r²SCAN+U run on AgNiF₃(001) surface (space group Cmcm), half a plane of AgF termination above F finished: local moment on the nickel atoms nearest the surface = 1.71 μB
DFT (r2SCAN) run on TiCrAs₂(101̄0) surface (space group P3̄m1), As termination above Ti finished: local moment on the chromium atoms nearest the surface = 3.18 μB